First-principles data

We ran r2SCAN meta-GGA on monoclinic Ca2Ir2ZnIn3 (Cm) and found that its 44 component of the elastic stiffness tensor in Voigt notation is 57.9 GPa, its 55 component of the elastic stiffness tensor in Voigt notation is 33.8 GPa, its 66 component of the elastic stiffness tensor in Voigt notation is 30.5 GPa, its 15 component of the elastic stiffness tensor in Voigt notation is -3.6 GPa, its 25 component of the elastic stiffness tensor in Voigt notation is -2.0 GPa and its 35 component of the elastic stiffness tensor in Voigt notation is -7.1 GPa. We ran r2SCAN+rVV10 on monoclinic C16H14BaO8 (C2/c) and found that its 11 component of the elastic stiffness tensor in Voigt notation is 28.7 GPa, its 12 component of the elastic stiffness tensor in Voigt notation is 6.9 GPa, its 13 component of the elastic stiffness tensor in Voigt notation is 14.9 GPa, its 22 component of the elastic stiffness tensor in Voigt notation is 26.5 GPa, its 23 component of the elastic stiffness tensor in Voigt notation is 9.3 GPa and its 33 component of the elastic stiffness tensor in Voigt notation is 23.7 GPa. We ran r2SCAN meta-GGA on orthorhombic SrCa2Ag (Cmcm) and found that its 11 component of the elastic stiffness tensor in Voigt notation is 28.9 GPa, its 12 component of the elastic stiffness tensor in Voigt notation is 20.1 GPa, its 13 component of the elastic stiffness tensor in Voigt notation is 21.1 GPa, its 22 component of the elastic stiffness tensor in Voigt notation is 26.9 GPa, its 23 component of the elastic stiffness tensor in Voigt notation is 14.2 GPa and its 33 component of the elastic stiffness tensor in Voigt notation is 27.1 GPa. We ran r2SCAN+rVV10 on monoclinic La5SbTe5 (C2/m) and found that its 11 component of the elastic stiffness tensor in Voigt notation is 86.4 GPa, its 12 component of the elastic stiffness tensor in Voigt notation is 12.7 GPa, its 13 component of the elastic stiffness tensor in Voigt notation is 31.8 GPa, its 22 component of the elastic stiffness tensor in Voigt notation is 132 GPa, its 23 component of the elastic stiffness tensor in Voigt notation is 13.4 GPa and its 33 component of the elastic stiffness tensor in Voigt notation is 89.3 GPa. We ran r2SCAN+U on rhombohedral Mg2FePtO6 (R3) and found that its 11 component of the elastic stiffness tensor in Voigt notation is 292 GPa, its 12 component of the elastic stiffness tensor in Voigt notation is 131 GPa, its 13 component of the elastic stiffness tensor in Voigt notation is 109 GPa, its 33 component of the elastic stiffness tensor in Voigt notation is 240 GPa, its 44 component of the elastic stiffness tensor in Voigt notation is 76.6 GPa and its 14 component of the elastic stiffness tensor in Voigt notation is 5.1 GPa. We ran r2SCAN meta-GGA on rhombohedral NiCu3 (R-3m) (remark: elastically unstable) and found that its 11 component of the elastic stiffness tensor in Voigt notation is 300 GPa, its 12 component of the elastic stiffness tensor in Voigt notation is 136 GPa, its 13 component of the elastic stiffness tensor in Voigt notation is 96.5 GPa, its 33 component of the elastic stiffness tensor in Voigt notation is 344 GPa, its 44 component of the elastic stiffness tensor in Voigt notation is 39.2 GPa and its 14 component of the elastic stiffness tensor in Voigt notation is -63.0 GPa. We ran r2SCAN meta-GGA on orthorhombic ordered LaGa1.5Al2.5 (Ibam) and found that its 44 component of the elastic stiffness tensor in Voigt notation is 21.6 GPa, its 55 component of the elastic stiffness tensor in Voigt notation is 35.5 GPa and its 66 component of the elastic stiffness tensor in Voigt notation is 37.6 GPa. We ran r2SCAN+U on monoclinic MnV3O8 (C2) and found that its 46 component of the elastic stiffness tensor in Voigt notation is 0.0 GPa. When monoclinic Dy3Sc2S7 (C2/m) is calculated with r2SCAN meta-GGA, the 11 component of the elastic stiffness tensor in Voigt notation is 139 GPa, the 12 component of the elastic stiffness tensor in Voigt notation is 56.5 GPa, the 13 component of the elastic stiffness tensor in Voigt notation is 62.5 GPa, the 22 component of the elastic stiffness tensor in Voigt notation is 175 GPa, the 23 component of the elastic stiffness tensor in Voigt notation is 50.8 GPa and the 33 component of the elastic stiffness tensor in Voigt notation is 141 GPa. When monoclinic KCr5Se8 (C2/m) is calculated with r2SCAN meta-GGA, the 44 component of the elastic stiffness tensor in Voigt notation is 30.7 GPa, the 55 component of the elastic stiffness tensor in Voigt notation is 26.2 GPa, the 66 component of the elastic stiffness tensor in Voigt notation is 33.2 GPa, the 15 component of the elastic stiffness tensor in Voigt notation is 5.1 GPa, the 25 component of the elastic stiffness tensor in Voigt notation is 4.9 GPa and the 35 component of the elastic stiffness tensor in Voigt notation is 11.2 GPa. We ran r2SCAN meta-GGA on tetragonal Pd6SnSb (P4/mmm) and found that its 11 component of the elastic stiffness tensor in Voigt notation is 235 GPa, its 12 component of the elastic stiffness tensor in Voigt notation is 118 GPa, its 13 component of the elastic stiffness tensor in Voigt notation is 134 GPa, its 33 component of the elastic stiffness tensor in Voigt notation is 215 GPa, its 44 component of the elastic stiffness tensor in Voigt notation is 62.2 GPa and its 66 component of the elastic stiffness tensor in Voigt notation is 45.8 GPa. We ran r2SCAN+rVV10 on Ba2GaSe4 (P21/c) and found that its 11 component of the elastic stiffness tensor in Voigt notation is 72.3 GPa, its 12 component of the elastic stiffness tensor in Voigt notation is 18.6 GPa, its 13 component of the elastic stiffness tensor in Voigt notation is 24.5 GPa, its 22 component of the elastic stiffness tensor in Voigt notation is 68.7 GPa, its 23 component of the elastic stiffness tensor in Voigt notation is 22.7 GPa and its 33 component of the elastic stiffness tensor in Voigt notation is 50.1 GPa.